As1 Ca3 N1 in No. 62, +0.5% equibiaxial strain in (010)
functional: PBEsol
computed Eg (direct): 0.841 eV

rock-salt lithium chloride
functional: PBE
computed Eg (direct): 6.550 eV
measured: band gap = 9.4 eV (NaCl structure)

LaLuO3 in Pnma
functional: LDA
mean atomic volume: 13.8 Å3/atom

Hf6 Ni1 V7 in No. 194
functional: PBE
mean atomic volume: 17.3 Å3/atom

Co1 Hf1 Ni1 Si2 in No. 119, +0.75% equibiaxial strain in (100)
functional: LDA
mean density of states in a window of roughly ±0.2 eV centred on EF: 0.753 states/eV per atom
highest spin moment of any atom: 0.000 Bohr magnetons

iron palladium in No. 221
functional: PBEsol
remark: not the ground state
lattice parameter a: 3.000 Å
density: 9.979 g cm⁻³
mean nearest-neighbor separation: 2.598 Å

Ba1 O6 Sn1 Zr2 in No. 25, -0.5% equibiaxial strain in (001)
functional: PET-MAD-S 1.6 (machine-learned potential)
mean atomic volume: 14.7 Å3/atom

Al2 La1 O6 Y1 in No. 155, uniaxial ε_[11-20] = +3.6%, ε⊥ = 0
functional: r2SCAN
remark: doubtful: the cells may differ in a second way, such as a distortion that only some of them made, so their differences needn't come from the stated change
lowest zone-center optical phonon frequency (negative if imaginary): -79.91 1/cm
direction-averaged optical dielectric constant: 4.144

In1 N3 Sc2 in No. 164
functional: PW91
computed Eg (direct): 2.120 eV

AgCuO4 in Amm2
functional: MACE-MPA-0 (machine-learned potential)
remark: doubtful: it relaxed to a cell whose proportions differ from the given one's by over 8%
mean atomic volume: 12.2 Å3/atom

TaWC2 in P4/mmm
functional: PET-OMat-S (machine-learned potential)
remark: without LO-TO splitting
top zone-centre optical mode: 587 1/cm

YScIn2N4 in P-1
functional: mBJ
harmonic mean of the directional hole effective masses: 0.667 m₀